[DFT (r2SCAN)] rhombohedral Pd₃NiGa₄ (No. 146), Zn on the Ga site (ZnGa) (next to 6 Ga, 1 Ni and 6 Pd), 25% Zn substitution: unit-cell parameter a = 6.847 angstrom, lattice parameter c = 8.324 angstrom, average bond length at the dopant site (13 nearest neighbors) = 2.762 angstrom, relative change in volume per atom = -0.610 %
[DFT (PBEsol)] Pb2AlTaO6 (R-3), Si substituting for Al, 1 in 4: unit-cell parameter a = 5.519 angstrom, lattice parameter c = 13.52 angstrom, average bond length at the dopant site (6 nearest neighbors) = 1.842 angstrom, relative change in volume per atom = -0.883 %
[DFT (r2SCAN)] cubic Ta (No. 229), Hf at a substitutional site (HfTa), substitution level 1/32: unit-cell parameter a = 3.312 angstrom, average bond length at the dopant site (8 nearest neighbors) = 2.917 angstrom, relative change in volume per atom = 0.568 %
[DFT (r2SCAN)] SrFe2NAs (Cmcm), P substituting for As, 1 in 6: unit-cell parameter a = 3.882 angstrom, cell parameter along the b axis = 11.16 angstrom, lattice parameter c = 7.152 angstrom, average bond length at the dopant site (6 nearest neighbors) = 2.406 angstrom, relative change in volume per atom = 9.718 %
[DFT (r2SCAN)] cubic Pt₇Cu (No. 225), Pb on the Pt site (PbPt) (next to 2 Cu and 10 Pt), 1.79% Pb substitution: unit-cell parameter a = 7.826 angstrom, average bond length at the dopant site (12 nearest neighbors) = 2.807 angstrom, relative change in volume per atom = 0.720 %
[DFT (r2SCAN)] In3Ga3N4As2 (P3m1), Co substituting for Ga (site 2 of 3), 1 in 9: unit-cell parameter a = 3.565 angstrom, lattice parameter c = 18.39 angstrom, average bond length at the dopant site (3 nearest neighbors) = 2.210 angstrom, relative change in volume per atom = -0.635 %
[DFT (r2SCAN)] monoclinic MgCd₂ZnO₄ (No. 12): unit-cell parameter a = 10.64 angstrom, cell parameter along the b axis = 3.148 angstrom, lattice parameter c = 5.451 angstrom
[DFT (PBEsol)] T′-La2CuO4 (I4/mmm), Gd substituting for La, 1 in 10: unit-cell parameter a = 3.949 angstrom, lattice parameter c = 12.44 angstrom, average bond length at the dopant site (4 nearest neighbors) = 2.262 angstrom, relative change in volume per atom = -1.058 %
[hybrid DFT (HSE06)] monoclinic AgGa₂S₃I (No. 8), N on the S site (NS) (next to 2 Ag and 2 Ga), substitution level 1/15: unit-cell parameter a = 12.78 angstrom, cell parameter along the b axis = 3.734 angstrom, lattice parameter c = 7.208 angstrom, average bond length at the dopant site (4 nearest neighbors) = 2.087 angstrom, relative change in volume per atom = -3.187 %
[hybrid DFT (HSE06)] tetragonal BSb (No. 136): unit-cell parameter a = 6.394 angstrom, lattice parameter c = 3.690 angstrom, density = 5.837 g/cm³, mean distance to the closest neighbouring atom = 2.245 angstrom, average bond length from B to its 4 closest atoms = 2.269 angstrom
[DFT (r2SCAN)] Li4IrO5 (I4/m): unit-cell parameter a = 6.592 angstrom, lattice parameter c = 3.913 angstrom
[DFT (r2SCAN)] cubic Pd₇Al (No. 225): unit-cell parameter a = 7.785 angstrom